Relaxed structures from a DFT study of Ta(NMe2)5 adsorbed on hydroxylated hexagonal La2O3(0001), with 10.0 OH per nm²

They can include metastable forms and reference structures, such as a clean host or a free molecule. Learned potentials proposed many of the starting structures, and made any amorphous part.

A slab (C10H42La36N5O60Ta), relaxed in r2SCAN+rVV10 with the first 45 atoms held:
154
Lattice="11.7859 0 0 -5.893 10.2069 0 0 0 36" pbc="T T F"
O 1.963 1.134 5
O 5.891 1.134 5
O 9.82 1.134 5
O -0.001 4.536 5
O 3.927 4.536 5
O 7.856 4.536 5
O -1.966 7.938 5
O 1.963 7.938 5
O 5.891 7.938 5
La -0.001 2.267 5.603
La 3.928 2.267 5.603
La 7.856 2.267 5.603
La -1.965 5.67 5.603
La 1.963 5.67 5.603
La 5.892 5.67 5.603
La -3.93 9.072 5.603
La -0.001 9.072 5.603
La 3.928 9.072 5.603
O 3.926 0 7.106
O 7.855 0 7.106
O 11.784 0 7.106
O 1.962 3.402 7.106
O 5.891 3.402 7.106
O 9.82 3.402 7.106
O -0.002 6.805 7.106
O 3.926 6.805 7.106
O 7.855 6.805 7.106
La 1.96 1.131 8.585
La 5.888 1.131 8.585
La 9.817 1.131 8.585
La -0.005 4.533 8.585
La 3.924 4.533 8.585
La 7.853 4.533 8.585
La -1.969 7.936 8.585
La 1.96 7.936 8.585
La 5.888 7.936 8.585
O -0.004 2.265 9.241
O 3.924 2.265 9.241
O 7.853 2.265 9.241
O -1.968 5.668 9.241
O 1.96 5.668 9.241
O 5.889 5.668 9.241
O -3.933 9.07 9.241
O -0.004 9.07 9.241
O 3.924 9.07 9.241
O 5.887 1.038 11.045
O 1.892 1.15 11.049
O 5.882 7.938 10.953
O 9.886 1.166 11.054
O 3.969 4.574 11.077
O 7.787 4.569 11.067
O -1.932 7.895 11.104
O 1.942 7.906 11.118
O 0.007 4.582 11.3
La 3.901 2.235 11.66
La 7.866 2.239 11.667
La 5.89 5.783 11.746
La -0.005 9.045 11.655
La 0 2.257 11.772
La -2.079 5.652 11.758
La 2.073 5.657 11.774
La -3.978 9.058 11.762
La 3.989 9.087 11.76
O 5.863 2.873 13.145
O 7.684 7.091 13.246
O 2.52 3.21 13.334
O 9.235 3.281 13.317
O 4.054 7.233 13.285
O 5.986 9.81 13.269
O 3.694 0.2 13.419
O 8.099 0.282 13.453
H 5.87 3.732 13.654
O 0.055 8.624 14
O -1.696 5.897 14.123
O 1.766 5.813 14.187
O -0.053 2.318 14.261
O 5.855 5.178 14.282
La 5.863 0.817 14.55
La 1.977 1.307 14.721
La 9.702 1.404 14.808
La 8.071 4.694 14.815
La 5.888 7.793 14.76
La 3.704 4.573 14.926
La 2.071 7.921 15.014
La -0.017 4.579 15.059
La -1.916 7.985 15.085
O 4.218 2.232 15.726
O 7.456 2.318 15.692
O 4.141 9.387 15.75
O -4.022 9.392 15.9
O 3.948 6.576 16.211
O 1.784 3.422 16.307
O -1.907 3.61 16.309
O 7.956 6.614 16.288
O -0.112 6.754 16.264
O -0.553 9.7 16.503
H 4.168 2.134 16.682
H 7.453 2.354 16.654
H 3.909 9.2 16.671
H -4.122 9.087 16.807
H 3.899 6.881 17.139
H 0.153 7.037 17.144
H 7.907 6.571 17.247
H 1.891 3.399 17.262
H -2.02 3.547 17.261
H -0.88 10.046 17.339
H 1.084 8.898 17.427
H 8.196 0.542 17.483
O 1.941 8.435 17.487
H 9.825 1.279 17.621
H 2.012 5.846 17.738
H 5.998 7.628 17.756
C 8.914 0.975 18.18
H 5.29 9.182 18.276
H 0.523 5.187 18.453
H 5.032 5.539 18.499
H 8.488 1.921 18.573
C 5.512 8.164 18.594
C 1.562 5.496 18.666
H 2.095 4.576 18.978
N 4.316 7.472 19.031
H -1.356 9.101 19.129
N 9.227 0.055 19.228
H 5.768 0.977 19.367
C 4.699 6.113 19.383
H 6.271 8.217 19.396
H -0.552 7.563 19.51
H 11.103 0.982 19.56
Ta 2.469 8.384 19.56
N 1.633 6.5 19.693
C -0.665 8.598 19.832
H 3.869 5.588 19.85
N 0.618 9.265 19.891
C 10.195 0.674 20.109
H 5.543 6.105 20.09
C 6.295 0.456 20.192
H 7.24 0.967 20.366
H 9.791 1.59 20.575
H 0.071 5.578 20.781
H -1.177 8.605 20.809
C 1.096 5.958 20.925
H 4.604 10.203 20.904
H 5.664 0.588 21.085
H 1.698 5.107 21.285
H 4.913 7.756 21.354
N 2.934 8.451 21.535
H 1.069 6.711 21.709
C 4.185 8.005 22.121
H 1.095 9.192 22.233
C 2.089 8.955 22.603
H 4.034 7.119 22.756
H 4.618 8.784 22.768
H 2.521 9.859 23.059
H 1.994 8.212 23.41

A slab (C10H42La36N5O60Ta), relaxed in r2SCAN+rVV10 with the first 45 atoms held:
154
Lattice="11.7859 0 0 -5.893 10.2069 0 0 0 36" pbc="T T F"
O 1.963 1.134 5
O 5.891 1.134 5
O 9.82 1.134 5
O -0.001 4.536 5
O 3.927 4.536 5
O 7.856 4.536 5
O -1.966 7.938 5
O 1.963 7.938 5
O 5.891 7.938 5
La -0.001 2.267 5.603
La 3.928 2.267 5.603
La 7.856 2.267 5.603
La -1.965 5.67 5.603
La 1.963 5.67 5.603
La 5.892 5.67 5.603
La -3.93 9.072 5.603
La -0.001 9.072 5.603
La 3.928 9.072 5.603
O 3.926 0 7.106
O 7.855 0 7.106
O 11.784 0 7.106
O 1.962 3.402 7.106
O 5.891 3.402 7.106
O 9.82 3.402 7.106
O -0.002 6.805 7.106
O 3.926 6.805 7.106
O 7.855 6.805 7.106
La 1.96 1.131 8.585
La 5.888 1.131 8.585
La 9.817 1.131 8.585
La -0.005 4.533 8.585
La 3.924 4.533 8.585
La 7.853 4.533 8.585
La -1.969 7.936 8.585
La 1.96 7.936 8.585
La 5.888 7.936 8.585
O -0.004 2.265 9.241
O 3.924 2.265 9.241
O 7.853 2.265 9.241
O -1.968 5.668 9.241
O 1.96 5.668 9.241
O 5.889 5.668 9.241
O -3.933 9.07 9.241
O -0.004 9.07 9.241
O 3.924 9.07 9.241
O 5.867 1.063 11.006
O 1.883 1.154 11.036
O 9.898 1.192 11.029
O 5.893 7.934 10.96
O 3.956 4.572 11.109
O 7.782 4.561 11.094
O -1.89 7.871 11.111
O 1.937 7.915 11.129
O 0.002 4.543 11.243
La 3.883 2.224 11.681
La 7.853 2.203 11.695
La -2.053 5.627 11.733
La 5.879 5.776 11.713
La -3.938 9.053 11.71
La 0.004 9.096 11.676
La 3.985 9.127 11.735
La -0.004 2.246 11.811
La 2.031 5.653 11.765
O 5.811 2.775 13.217
O -5.67 9.902 13.201
O 2.386 3.176 13.322
O 9.228 3.225 13.335
O -3.984 7.062 13.273
O 4.034 7.323 13.279
O 3.661 0.11 13.358
O 8.17 0.25 13.376
H 5.848 3.659 13.666
O 0.064 8.713 14.022
O -1.553 5.812 14.107
O 5.803 5.195 14.193
O 1.745 5.821 14.16
La 1.859 1.118 14.613
O -0.1 2.326 14.579
La 8.065 4.75 14.728
La 5.903 7.773 14.708
La 5.78 0.825 14.823
La 3.672 4.572 14.88
La -1.951 7.965 14.91
La 2.139 8.044 14.885
La 9.527 1.44 14.951
La 0.027 4.598 15.189
O 7.246 2.62 15.697
O 4.434 9.478 15.717
O 3.834 2.255 15.756
O -4.076 9.248 15.801
O 4.005 6.701 16.101
O -2.026 3.702 16.328
O -3.766 6.608 16.31
O 0.162 6.87 16.314
O 1.733 10.095 16.282
O -1.158 9.63 16.528
H 7.383 2.467 16.638
H -4.046 8.765 16.634
H 4.115 9.27 16.602
H 3.703 2.379 16.736
H 5.952 5.192 17.026
H 1.697 5.583 17.035
H 4.035 6.375 17.015
H -1.881 10.052 16.999
O 2.04 4.67 17.057
H -0.018 7.337 17.138
H 1.193 9.968 17.071
H 5.09 3.649 17.271
H 9.556 3.805 17.261
H 8.036 6.42 17.253
H 2.351 0.838 17.53
H 1.303 2.278 17.491
C 5.542 4.5 17.78
H 1.806 8.138 18.025
C 2.023 1.722 18.104
H 6.413 4.109 18.34
H -0.251 4.86 18.319
H 3.432 7.522 18.339
N 3.14 2.569 18.473
H -0.687 3.144 18.515
H 4.41 0.874 18.618
N 4.601 5.15 18.662
H 5.661 6.984 18.752
C 2.46 7.691 18.793
H 1.472 1.329 18.97
C -0.375 4.057 19.049
C 4.131 1.776 19.182
Ta 2.658 4.555 19.167
H 5.046 2.349 19.334
N 1.889 6.48 19.347
H -0.071 7.307 19.313
C 5.299 6.179 19.415
H 2.586 8.459 19.572
H -1.209 4.341 19.713
N 0.843 3.827 19.789
H 6.184 5.773 19.927
C 0.659 6.864 20.014
H 3.783 1.44 20.173
H 4.646 6.625 20.165
H 0.067 1.99 20.495
H 0.189 6.015 20.501
H 5.285 3.756 20.735
H 0.855 7.633 20.776
C 0.584 2.889 20.861
N 3.313 4.401 21.081
H 1.515 2.58 21.334
H -0.069 3.33 21.63
C 4.615 3.986 21.56
H 1.538 5.177 21.91
H 4.544 3.096 22.202
H 5.08 4.779 22.165
C 2.549 4.912 22.205
H 3.03 5.811 22.621
H 2.488 4.174 23.018

A slab (C10H42La36N5O60Ta), relaxed in r2SCAN+rVV10 with the first 45 atoms held:
154
Lattice="11.7859 0 0 -5.893 10.2069 0 0 0 36" pbc="T T F"
O 1.963 1.134 5
O 5.891 1.134 5
O 9.82 1.134 5
O -0.001 4.536 5
O 3.927 4.536 5
O 7.856 4.536 5
O -1.966 7.938 5
O 1.963 7.938 5
O 5.891 7.938 5
La -0.001 2.267 5.603
La 3.928 2.267 5.603
La 7.856 2.267 5.603
La -1.965 5.67 5.603
La 1.963 5.67 5.603
La 5.892 5.67 5.603
La -3.93 9.072 5.603
La -0.001 9.072 5.603
La 3.928 9.072 5.603
O 3.926 0 7.106
O 7.855 0 7.106
O 11.784 0 7.106
O 1.962 3.402 7.106
O 5.891 3.402 7.106
O 9.82 3.402 7.106
O -0.002 6.805 7.106
O 3.926 6.805 7.106
O 7.855 6.805 7.106
La 1.96 1.131 8.585
La 5.888 1.131 8.585
La 9.817 1.131 8.585
La -0.005 4.533 8.585
La 3.924 4.533 8.585
La 7.853 4.533 8.585
La -1.969 7.936 8.585
La 1.96 7.936 8.585
La 5.888 7.936 8.585
O -0.004 2.265 9.241
O 3.924 2.265 9.241
O 7.853 2.265 9.241
O -1.968 5.668 9.241
O 1.96 5.668 9.241
O 5.889 5.668 9.241
O -3.933 9.07 9.241
O -0.004 9.07 9.241
O 3.924 9.07 9.241
O 5.87 1.064 11.008
O 1.879 1.151 11.042
O 9.895 1.193 11.038
O 5.891 7.935 10.96
O 3.958 4.572 11.117
O 7.78 4.568 11.089
O -1.89 7.866 11.106
O 1.943 7.919 11.133
O 0.002 4.546 11.237
La 3.886 2.218 11.679
La 7.849 2.212 11.7
La -2.054 5.625 11.743
La 5.88 5.779 11.723
La -3.933 9.045 11.709
La 0 9.094 11.671
La 3.989 9.126 11.741
La -0.007 2.255 11.808
La 2.031 5.656 11.76
O 5.791 2.786 13.231
O -5.659 9.875 13.222
O 2.416 3.147 13.334
O 9.183 3.248 13.35
O -3.978 7.077 13.287
O 4.051 7.321 13.286
O 3.661 0.098 13.353
O 8.165 0.277 13.392
H 5.874 3.666 13.679
O 0.069 8.712 14.006
O -1.543 5.818 14.112
O 1.755 5.795 14.147
O 5.831 5.217 14.215
O -0.124 2.35 14.498
La 1.842 1.106 14.582
La 5.906 7.789 14.728
La 5.81 0.81 14.816
La 8.075 4.776 14.763
La 3.695 4.543 14.854
La -1.939 7.976 14.915
La 2.138 8.025 14.885
La 9.522 1.458 14.955
La 0.044 4.612 15.214
O 7.266 2.611 15.71
O 4.449 9.502 15.719
O 3.841 2.193 15.787
O -4.057 9.301 15.847
O 3.918 6.716 16.131
O -3.773 6.662 16.326
O 0.175 6.878 16.278
O 1.749 10.049 16.304
O -2.022 3.775 16.378
O -1.097 9.618 16.532
H 4.082 9.304 16.588
H 7.369 2.479 16.659
H -4.021 8.772 16.651
H 3.816 2.235 16.763
O 2.219 4.396 16.936
H 1.126 2.392 16.988
H -1.816 10.041 17.008
H 5.144 3.797 17.099
H 1.979 5.327 17.085
H 5.792 5.461 17.078
H 3.943 6.441 17.06
H 0.026 7.346 17.105
H 1.16 9.909 17.056
H -2.207 3.883 17.315
H 8.03 6.452 17.265
H -0.54 2.466 17.575
C 5.49 4.623 17.725
C 0.486 2.178 17.845
H 2.583 0.761 17.94
H 0.478 1.089 18.006
H 6.418 4.261 18.203
H 1.66 7.869 18.418
H 5.752 1.666 18.542
N 4.498 4.998 18.705
H 3.288 7.266 18.762
C 3.111 0.941 18.883
N 3.736 2.264 18.937
H 3.859 0.149 18.988
N 0.96 2.905 18.999
H -0.259 6.599 19.043
Ta 2.654 4.076 19.105
C 2.263 7.277 19.128
C 5.127 2.103 19.341
N 1.74 5.941 19.285
H 5.6 6.721 19.27
H 5.558 3.053 19.645
H 2.369 0.792 19.678
C 5.13 5.827 19.715
C 0.37 6.042 19.757
H -0.075 5.058 19.891
H -0.897 2.647 19.965
H 2.251 7.841 20.078
H 5.207 1.421 20.199
C 0.178 2.493 20.151
H 5.93 5.28 20.244
H 0.302 1.42 20.373
H 4.414 6.167 20.461
H 0.306 6.584 20.715
H 0.455 3.06 21.037
N 2.757 4.017 21.118
H 3.185 1.955 21.248
H 2.353 6.039 21.538
C 3.073 2.824 21.889
C 2.506 5.097 22.055
H 4.001 2.958 22.461
H 2.278 2.613 22.619
H 1.62 4.891 22.675
H 3.354 5.209 22.746

A slab (C10H42La36N5O60Ta), relaxed in r2SCAN+rVV10 with the first 45 atoms held:
154
Lattice="11.7859 0 0 -5.893 10.2069 0 0 0 36" pbc="T T F"
O 1.963 1.134 5
O 5.891 1.134 5
O 9.82 1.134 5
O -0.001 4.536 5
O 3.927 4.536 5
O 7.856 4.536 5
O -1.966 7.938 5
O 1.963 7.938 5
O 5.891 7.938 5
La -0.001 2.267 5.603
La 3.928 2.267 5.603
La 7.856 2.267 5.603
La -1.965 5.67 5.603
La 1.963 5.67 5.603
La 5.892 5.67 5.603
La -3.93 9.072 5.603
La -0.001 9.072 5.603
La 3.928 9.072 5.603
O 3.926 0 7.106
O 7.855 0 7.106
O 11.784 0 7.106
O 1.962 3.402 7.106
O 5.891 3.402 7.106
O 9.82 3.402 7.106
O -0.002 6.805 7.106
O 3.926 6.805 7.106
O 7.855 6.805 7.106
La 1.96 1.131 8.585
La 5.888 1.131 8.585
La 9.817 1.131 8.585
La -0.005 4.533 8.585
La 3.924 4.533 8.585
La 7.853 4.533 8.585
La -1.969 7.936 8.585
La 1.96 7.936 8.585
La 5.888 7.936 8.585
O -0.004 2.265 9.241
O 3.924 2.265 9.241
O 7.853 2.265 9.241
O -1.968 5.668 9.241
O 1.96 5.668 9.241
O 5.889 5.668 9.241
O -3.933 9.07 9.241
O -0.004 9.07 9.241
O 3.924 9.07 9.241
O 5.879 1.045 11.007
O 1.89 1.158 11.043
O 9.89 1.182 11.045
O 5.885 7.94 10.964
O 3.975 4.566 11.107
O 7.776 4.576 11.082
O -1.915 7.874 11.121
O 1.945 7.903 11.136
O 0.002 4.561 11.248
La 3.909 2.21 11.677
La 7.849 2.221 11.687
La -2.061 5.623 11.75
La 5.883 5.787 11.74
La -3.959 9.072 11.743
La -0.001 9.07 11.658
La 3.987 9.116 11.746
La -0.003 2.254 11.796
La 2.046 5.639 11.752
O 5.84 2.749 13.219
O 2.498 3.167 13.332
O 9.185 3.278 13.322
O -4.042 7.141 13.316
O 4.062 7.298 13.316
O 6.046 9.879 13.261
O 3.62 0.096 13.412
O 8.15 0.253 13.402
H 5.881 3.626 13.679
O 0.049 8.671 13.987
O 1.759 5.78 14.141
O -1.652 5.862 14.128
O 5.841 5.175 14.228
O -0.098 2.384 14.338
La 1.908 1.266 14.683
La 5.909 0.754 14.783
La 8.071 4.746 14.803
La 5.897 7.835 14.755
La 9.634 1.438 14.856
La 3.69 4.548 14.876
La -2.004 8.024 14.898
La 2.119 7.984 14.883
La 0.008 4.641 15.189
O 4.123 2.181 15.71
O 7.425 2.491 15.673
O 4.349 9.466 15.806
O -4.08 9.408 15.921
O 3.918 6.612 16.217
O 7.914 6.667 16.32
O 0.135 6.898 16.264
O 1.855 3.552 16.431
O -1.933 3.665 16.375
O 1.66 9.861 16.409
H 7.558 2.438 16.626
H 3.823 9.4 16.614
O -1.118 9.607 16.597
H 3.954 2.215 16.656
H 5.803 3.746 16.793
H -4.088 8.941 16.761
H 0.004 7.467 17.029
H 0.919 9.704 17.013
H -1.876 10.05 16.99
H 3.902 6.721 17.172
H 9.618 3.558 17.308
H -3.836 6.673 17.281
H 1.923 3.497 17.388
H 6.131 5.29 17.602
C 5.753 4.278 17.752
H -1.825 5.569 17.866
H 9.828 1.416 17.985
H 4.688 4.355 18.033
H 5.873 1.62 18.211
H 8.081 1.576 18.233
H -1.634 7.188 18.555
C 9.044 1.635 18.729
N 6.502 3.581 18.777
C -1.539 6.111 18.767
H -0.47 5.916 18.944
H 6.341 7.82 18.936
H -0.43 2.768 19.024
C 5.896 2.297 19.079
H 4.851 2.435 19.407
N 9.272 2.917 19.371
H 9.086 0.804 19.454
H 4.663 6.296 19.542
H -3.766 7.609 19.48
C 6.979 7.46 19.762
H 6.429 1.782 19.881
C -1.138 2.92 19.854
Ta 7.933 4.404 19.95
N -2.34 5.716 19.901
N 6.712 6.068 20.054
H -0.9 3.859 20.351
C 5.299 5.923 20.359
H 5.042 4.878 20.543
H -0.97 2.099 20.568
H 6.76 8.111 20.624
H -2.069 7.546 20.938
C -1.978 6.46 21.091
H 5.029 6.503 21.254
H -0.932 6.26 21.369
H 8.422 1.839 21.468
N 7.662 3.773 21.807
H -2.609 6.187 21.938
C 7.977 2.429 22.266
H 7.072 1.915 22.619
H 6.871 5.568 22.564
C 7.098 4.557 22.893
H 8.683 2.462 23.107
H 6.175 4.097 23.273
H 7.803 4.612 23.733
